First-principles data

crystal, symmetry, case, theory, remark, result
Mg2ZrCu, "P4/mmm, #123", -, WC, -, electronic DOS in a window of about ±0.2 eV centered on the Fermi energy 0.693 states/eV per atom; mean Fermi speed 4.874 10⁵ m/s
La4TeSe3S2, "Pm, #6", -, r²SCAN+D3(BJ), -, mean Te–neighbor distance (3 nearest neighbors) 3.089 Å; mean Se–neighbor distance (3 nearest neighbors) 2.873 Å
TaVIr2O8, "Immm, #71", under biaxial strain of +1% in the (001) plane, PET-OMat-S (machine-learned potential), without LO-TO splitting, highest optical phonon frequency at Γ 782 cm^-1
2H-MoTe2, -, [11-20] axis strained uniaxially by -0.5%, r²SCAN+rVV10, -, "E_strain 0.277 meV atom⁻¹; uniaxial stress (+ tensile, − compressive) -0.593 GPa"
Ta3HfC4, "Pmmm, #47", lattice fixed to that of Ta3TiC4, r²SCAN+SOC, -, electronic DOS in a window of about ±0.2 eV centered on the Fermi energy 0.292 states/eV per atom
YCd2SbO6, "R3, #146", lattice fixed to that of YCd2BiO6, GGA-PBEsol, -, lowest optical phonon frequency at Γ (imaginary shown as negative) 79.80 cm^-1
KLiBe2P2, "P-3m1, #164", -, GGA-PBEsol, -, atomic volume 16.6 Å³/atom
HgAl2PbBr4, "C2/m, #12", -, r²SCAN, -, mass density 4.798 g/cm3; mean distance to the closest neighbouring atom 2.663 Å; cell parameter a 14.15 Å; b 4.328 Å; unit-cell edge length c 9.460 Å; conventional unit cell angle β 110.9 °
ordered BCl1.5I1.5, "Pm, #6", -, HSE06+D3, -, atomic volume 38.0 Å³/atom
AgIn2SnBi, P3m1, -, HSE, -, electronic DOS in a window of about ±0.2 eV centered on the Fermi energy 0.403 states/eV per atom
CaSc2Cu3, "P4/mmm, #123", -, vdW-DF, -, atomic volume 19.4 Å³/atom
SiCO4, "C222_1, #20", -, LDA, -, electron effective mass 0.61 m_e